Computed values

| Formula | Symmetry | System | Method | Remark | Result |
|---|---|---|---|---|---|
| bare Cu(111) surface | - | ordered monolayer of the thiol C4H10S (R-SH → RS* + ½ H2, R = butyl), 4.55 × 10¹⁴ molecules/cm², 1 per cell | BEEF-vdW on rev-vdW-DF2 geometries | this kind of calculation missed its lab check; without the metal adatoms that real thiolates bind; such changes were mostly too negative | overlayer-induced change in work function ΔW -1.02 eV |
| gas-phase formation of MoO(CH3)Cl3 and Al(CH3)2Cl from MoOCl4 and Al(CH3)3 via ligand exchange | - | - | CCSD(T)//ωB97X-D3(BJ) | not checked against measurements | ΔH_r(T = 298 K) -91.4 kJ mol⁻¹ |
| gas-phase DEA reaction IrO2F2 + e⁻ → IrO2F + F⁻ | - | - | ωB97M-V//ωB97X-D3(BJ) | not checked against measurements | 0 K thermochemical limit for the reaction -1.22 eV |
| anatase TiO2 with 1 Ba for Ti and 2 Ta for Ti in 8 formula units | - | lowest arrangement found, stress-free, space group P2 | r²SCAN+rVV10 | not checked against measurements | avg. bond distance for Ti 1.914 Å; effective co-ordination number of titanium 5.2; avg. bond distance for Ta 1.973 Å; effective co-ordination number of tantalum 5.9; avg. bond distance for Ba 2.598 Å; effective co-ordination number of barium 6 |
| bare Si(100), with buckled dimers (p(2×2)) | - | B atom (in B2H6; bonded to 3 H, and to Si of the surface) of reacted B2H6 (rearranged), coverage 0.85 per nm² | HSE06 ΔSCF on r²SCAN+rVV10 geometries | its lab check passed, but had no case like this; other products may be lower | B 1s XPS binding energy referred to the vacuum level of the surface before adsorption and calibrated to a single measured peak 193.24 eV |
| abstraction reaction TaF5 + H → TaF4 + HF in the gas phase | - | - | r²SCAN-D4//ωB97X-D3(BJ) | the same calculation in ωB97M-V missed its lab check on transition metals' reaction enthalpies; strong spin-orbit coupling is left out | ΔH_r(T = 298 K) 30.0 kJ mol⁻¹ |
| β-Si3N4(0001) with surface group densities of 6.0 nm⁻² (OH) and 6.0 nm⁻² (NH) | - | reaction OH* + AcOH → OAc* + H2O (AcOH = acetic acid), at a gas pressure of 10 Pa, in a 1.50 nm² simulation cell | transition-state theory on optB88-vdW//r²SCAN+rVV10 | r2SCAN+rVV10 missed its lab check on sticking probabilities; the slab has a lower form | activation energy for reaction out of the adsorbed state from the Arrhenius equation at 250 °C 1.66 eV; log10(k/s⁻¹) from the adsorbed state at 250 °C -4.5; common logarithm of the rate coefficient for the reverse process (per second) at 250 °C 0.7; base-10 logarithm of the reactive sticking coefficient, 250 °C -14.1 |
| a-HfO2 with an OH site density of 6.7 sites/nm² | - | 3-hexyne adsorbed, A = 1.19 nm² per cell | transition-state theory on optB88-vdW//r²SCAN+rVV10 | not checked against measurements; one patch of a glass that a learned potential made | Arrhenius E_a for molecular desorption at 250 °C 0.90 eV; log10 of the molecular desorption rate constant in s⁻¹ at 150 °C 6.2; log10 of the molecular desorption rate constant in s⁻¹ at 250 °C 8.3; log10 of the molecular desorption rate constant in s⁻¹ at 350 °C 9.6; log10 of the molecular desorption rate constant in s⁻¹ at 450 °C 10.6 |
| the reaction PF* → F* + P* on Si-terminated MnP-type RhSi(011) (axes b < a < c) | - | - | rev-vdW-DF2 | this method missed its lab check | forward activation barrier from the adsorbed reactant 0.39 eV |
| bare TiN(100) | - | reaction [C2H6N]* + Ru(dmbd)(CO)3 → [C2H6N]Ru(dmbd)(CO)2* + CO (Ru(dmbd)(CO)3 = tricarbonyl(2,3-dimethylbutadiene)ruthenium) at a full inhibitor layer of bis(dimethylamino)dimethylsilane (bound by SiMe2(NMe2)2 → SiC4H12N* + C2H6N*; 1.1 per nm²), 1.78 nm² cell, gas at 10 Pa | transition-state theory on rev-vdW-DF2//r²SCAN+rVV10 | not checked against measurements; from a constrained structure, not a true saddle; its electronic state is in doubt; with estimated vibrations | log₁₀ of the net reaction rate per surface site (s⁻¹) at 150 °C, side reactions ignored -19.2; log₁₀ of the net reaction rate per surface site (s⁻¹) at 250 °C, side reactions ignored -16.2; log₁₀ of the net reaction rate per surface site (s⁻¹) at 350 °C, side reactions ignored -14.1 |
| gas-phase dissociation SiMe(NH2) → Si(NH2) + CH3 | - | - | CCSD(T)//ωB97X-D3(BJ) | not checked against measurements | bond dissociation energy (BDE) at 0 K 3.09 eV |
| loss of neutral SiH3 from Nb(SiH3)F4⁻ to form NbF4⁻ in the gas phase | - | - | ωB97M-V//ωB97X-D3(BJ) | not checked against measurements | dissociation energy (T = 0 K) 2.27 eV |
| gas-phase ligand exchange CuCl + SiH3N(CH3)2 → Cu(N(CH3)2) + SiH3Cl | - | - | PBE0-D3(BJ)//ωB97X-D3(BJ) | not checked against measurements | ΔH_r(T = 298 K) 104.0 kJ mol⁻¹ |
| TiCp adsorbed on Si-terminated C54-TiSi2(111) | - | - | rev-vdW-DF2 | - | shortest Ti–Si bond length between adsorbate and surface 2.59 Å; nearest-neighbour distance from adsorbate Ti to surface Ti 2.79 Å; longest intra-adsorbate Ti-C bond length 2.37 Å; intramolecular C–C bond length of the adsorbed species 1.42 Å |
| Al/Sc-terminated Al3Sc(111) with one Sc atom 0.2 Å below the surface replaced by Cu | - | - | RPBE on rescaled rev-vdW-DF2 geometries | the same calculation in rev-vdW-DF2 missed its lab check on pure metals | Cu_Sc defect formation energy with chemical potentials from solid Cu and solid Sc 1.90 eV; energy change on moving the impurity to this site from an equivalent site 4.9 Å below the surface -0.45 eV |
| hydroxyl-terminated wurtzite ZnO(0001) with bridging OH at a surface density of 5.6 nm⁻² | - | surface Zn atom (bonded to 4 O; 1.3 Å below the adsorbate-free surface's top heavy atom) beside the adsorbed product of the step OH* + CF3COOH → O2CCF3* + H2O, 0.92 nm⁻² coverage | HSE06 ΔSCF on r²SCAN+rVV10 geometries | its lab check passed, but had no case like this; the slab has an unscreened polarization field; the slab's own field lowers the top's lines by roughly 0.2 eV against the substrate's; the product may have lower forms | binding energy offset of the zinc 2p3/2 photoemission peak from the substrate's own peak 0.74 eV |
| atomic I adsorbed on Ni(111) | - | - | r²SCAN+rVV10//rev-vdW-DF2 | the same calculation in rev-vdW-DF2 missed its lab check on binding energies | harmonic Gibbs free energy of adsorption at 10 Pa and 200 °C -2.41 eV; harmonic Gibbs free energy of adsorption at 10 Pa and 300 °C -2.21 eV; harmonic Gibbs free energy of adsorption at 10 Pa and 400 °C -2.00 eV |
| the reaction Ti(CH3)Cl* → TiCl* + CH3* on Al-terminated Al3Ti(110) | - | - | r²SCAN+rVV10//rev-vdW-DF2 | this method puts whole depositions too far uphill | Δ_rE for separately adsorbed species 0.43 eV |
| 4H-SiC | P63mc | Cl on C's site, in its lowest form at each charge | HSE06 hybrid DFT | its two charges lie on unlike sites or axes; not checked against measurements | thermodynamic transition level ε(+3/+2) relative to the valence band maximum at a hydrostatic volumetric strain of -1.5% 1.806 eV; thermodynamic transition level ε(+3/+2) relative to the valence band maximum at a hydrostatic volumetric strain of +1.5% 1.758 eV; ε(+3/+2) − E_VBM at -2% biaxial (001) strain 1.736 eV; ε(+3/+2) − E_VBM at +2% biaxial (001) strain 1.625 eV; ε(+3/+2) − E_VBM for the lowest-energy orientation under [100] uniaxial stress at -1% strain 1.709 eV; ε(+3/+2) − E_VBM for the lowest-energy orientation under [100] uniaxial stress at +1% strain 1.725 eV |
| amorphous InGaZnO4 of low density (4.75 g/cm³) | - | O atom (bonded to 2 Ga and 1 Zn at 1.81 to 1.93 Å), defect-free, quenched sample 1 | HSE06 on r²SCAN geometries | such values missed their lab check; a learned potential made the glass | oxygen-17 quadrupolar coupling C_Q 5.24 MHz |
| the aqueous reaction HF + Si(OH)(GeH3)(SiH3)2 → SiF(OH)(GeH3)(SiH3) + SiH4 | - | undissociated molecules at 1 mol/L in pure water, no explicit solvent | DLPNO-CCSD(T)/CBS//B3LYP-D4 plus ωB97M-V/SMD solvation | checked against only a few measurements; the continuum hydrates HF too weakly | free-energy change ΔG from reactants to products at 25 °C -128.2 kJ mol⁻¹ |
| (101) surface of α-cristobalite SiO2 with 4.9 Q³ silanols/nm² | - | band of the O-H stretch of OH bonded to Hf and Si (one mode per cell) at the reacting site after the step Hf-O-H* + SiH3(NiPr2) → Hf-O-SiH3* + HNiPr2 (earlier: HfCl4 binds at O-H and loses Cl as HCl, then H2O replaces the grafted group's Cl with OH, releasing HCl (three times)), in-plane cell area of 1.6 nm² | DFT (PBEsol) | such values missed their lab check in r2SCAN+rVV10; the product may have lower forms | harmonic normal-mode frequency 3536 cm⁻¹ |
| barium-doped tetragonal ZrO2 (space group P42/nmc) with Ba on 9.38% of its cation sites and compensating vacancies on 4.69% of its O sites | - | fully relaxed, single Zr29Ba3O61 SQS | r2SCAN meta-GGA | not checked against measurements; the tetragonal cell is distorted, and is tetragonal only on average | mean high-frequency relative permittivity 4.93 |
| clean W(110) surface | - | C atom (bonded to 3 H and N; one of 2 alike) of intact adsorbed 1,3-dimethylimidazol-2-ylidene, 0.88 nm⁻² coverage | RPBE ΔSCF on r²SCAN+rVV10 geometries | its lab check passed, but had no case like this | C 1s BE (vs. E_F, one-point calibration to experiment) 286.07 eV |